First-principles data

MgNb2CO2 in P-3m1 was studied in DFT-r2SCAN, where its net magnetization equals 0.00 μB/atom.
Within r2SCAN+rVV10, HgGeTe in P3m1 is found to have a net magnetization of 0.00 μB/atom.